Calculated properties

We ran PBEsol ΔSCF on r²SCAN+rVV10 geometries on a Ta atom (in C8H24N4Ta; bonded to 4 N, and to 2 O of the surface) of reacted Ta(NMe2)5 (split into C8H24N4Ta (on Mo and O) and C2H6N (on Mo)) on Mo(110)-(2×1)-O (θ = 1/2, 3-fold hollow sites) (adsorption density 0.89 nm⁻²) (remark: not checked against measurements; other products may be lower; less sure for a transition metal in a compound) and found that its core-level Ta 4f7/2 binding-energy shift (relative to Ta bonded to 5 N in gaseous Ta(NMe2)5, after adding the adsorbate-free surface's work function) is 1.06 eV.

When a surface Ta atom (bonded to 5 N, and to Br of the adsorbate; 0.5 Å below the adsorbate-free surface's top heavy atom) beside reacted HBr (split into Br (on Ta) and H (on Ta)) on clean, distorted cubic TaN(100) surface (adsorption density 0.65 nm⁻²) is calculated with PBEsol ΔSCF on r²SCAN+rVV10 geometries (remark: its lab check passed, but had no case like this; the thin slab distorts; the surface is metastable, as it has a lower form; the slab is probably too thin, so it may be 0.4 eV off; other products may be lower), the Ta 4f7/2 binding energy shift relative to the substrate peak is -0.09 eV.

When a Ta atom (bonded to 4 N) of gaseous (tert-butylimido)tris(ethylmethylamido)tantalum (Ta(NtBu)(NEtMe)3) (in the isolated-molecule limit) is calculated with RPBE ΔSCF on r²SCAN+rVV10 geometries (remark: its lab check passed, but lacked some of these elements; less sure for a transition metal in a compound), the XPS chemical shift of Ta 4f7/2 vs. Ta bonded to 5 Cl in TaCl5(g) is -4.71 eV.

We ran r²SCAN ΔSCF on r²SCAN+rVV10 geometries on a Ta atom (in C12H29N3Ta; bonded to 3 N, and to 2 Si and Ti of the surface) of reacted Ta(NtBu)(NEt2)3 (split into C12H29N3Ta (on Si and Ti) and C4H10N (on Si and Ti)) on pristine C54 TiSi2(001) (adsorption density 0.64 nm⁻²) (remark: not checked against measurements; the thin slab distorts; the surface is metastable, as it has a lower form; other products may be lower; less sure for a transition metal in a compound) and found that its core-level Ta 4f7/2 binding-energy shift (relative to Ta bonded to 4 N in gaseous Ta(NtBu)(NEt2)3, after adding the adsorbate-free surface's work function) is -1.73 eV, its initial-state part of the Ta 4f7/2 shift (relative to Ta bonded to 4 N in gaseous Ta(NtBu)(NEt2)3, after adding the adsorbate-free surface's work function) is 0.54 eV and its final-state (screening) part of the Ta 4f7/2 shift (relative to Ta bonded to 4 N in gaseous Ta(NtBu)(NEt2)3, after adding the adsorbate-free surface's work function) is -2.27 eV.

We ran HSE06 ΔSCF on r²SCAN+rVV10 geometries on a Ta atom (bonded to 4 N) of gaseous (tert-butylimido)tris(diethylamido)tantalum (Ta(NtBu)(NEt2)3) (in the isolated-molecule limit) (remark: its lab check passed, but lacked some of these elements; less sure for a transition metal in a compound) and found that its XPS chemical shift of Ta 4f7/2 vs. Ta bonded to 5 Cl in TaCl5(g) is -5.12 eV.

We ran r²SCAN ΔSCF on r²SCAN+rVV10 geometries on a Ta atom (bonded to 5 N) of intact adsorbed Ta(NMe2)5 on clean Si(100)-p(2×2) surface with asymmetric dimers (adsorption density 0.85 nm⁻²) (remark: not checked against measurements; partly dissociated, with a bond stretched by over 18%; at best metastable, as a reacted form is lower; less sure, as electrons probably drifted into a level that the hole pulls down; less sure for a transition metal in a compound) and found that its core-level Ta 4f7/2 binding-energy shift (relative to Ta bonded to 5 N in gaseous Ta(NMe2)5) is 1.43 eV and its final-state (screening) part of the Ta 4f7/2 shift (relative to Ta bonded to 5 N in gaseous Ta(NMe2)5) is -2.31 eV.

We ran r²SCAN ΔSCF on r²SCAN+rVV10 geometries on a Ta atom (bonded to 5 Cl, and to O of the surface) of intact adsorbed TaCl5 on InGaZnO4 (amorphous, 6.9 surface OH per nm²) (adsorption density 0.86 nm⁻²) (remark: not checked against measurements; one small patch, and a learned potential made the glass; the surface is metastable, as it has a lower form; at best metastable, as a reacted form is lower; a bond of the surface opens; less sure, as electrons probably drifted into a level that the hole pulls down; less sure for a transition metal in a compound) and found that its XPS chemical shift of Ta 4f7/2 vs. Ta bonded to 5 Cl in TaCl5(g) is -2.49 eV and its Ta 4f7/2 final-state shift (screening part only) vs. Ta bonded to 5 Cl in TaCl5(g) is -1.06 eV.

When a Ta atom (bonded to 5 F, and to Rh of the surface) of intact adsorbed TaF5 on clean (111) surface of rhodium (adsorption density 1.01 nm⁻²) is calculated with r²SCAN ΔSCF on r²SCAN+rVV10 geometries (remark: not checked against measurements; less sure for a transition metal in a compound), the ΔBE(Ta 4f7/2) vs. Ta bonded to 5 F in gas-phase TaF5, after adding the work function Φ of the adsorbate-free surface is -4.75 eV, the initial-state (IS) shift of the Ta 4f7/2 core-electron binding energy from that of Ta attached to 5 F in gaseous TaF5, corrected by adding the adsorbate-free surface's work function is -1.00 eV and the core-hole relaxation component of the tantalum 4f7/2 binding energy shift relative to Ta bonded to 5 F in an isolated TaF5 molecule, vacuum-aligned by adding the work function of the adsorbate-free slab is -3.75 eV.

When a surface Ta atom (bonded to 6 C; 2.3 Å below the surface's top heavy atom; one of 13 alike) of pristine TaC(100) is calculated with r²SCAN ΔSCF on r²SCAN+rVV10 geometries (remark: its lab check passed, but had no case like this), the Ta 4f7/2 binding energy shift relative to the substrate peak is -0.16 eV, the initial-state contribution to the Ta 4f7/2 core-level shift relative to the substrate peak is -0.09 eV and the relaxation contribution to the Ta 4f7/2 chemical shift with respect to the substrate peak is -0.07 eV.

We ran HSE06 ΔSCF on r²SCAN+rVV10 geometries on a Ta atom (bonded to 5 F, and to O of the surface) of intact adsorbed TaF5 on SiO2 (amorphous, 4.1 surface OH per nm²) (adsorption density 0.69 nm⁻²) (remark: not checked against measurements; one small patch, and a learned potential made the glass; the surface is metastable, as it has a lower form; less sure for a transition metal in a compound) and found that its XPS chemical shift of Ta 4f7/2 vs. Ta bonded to 5 F in TaF5(g) is -1.40 eV.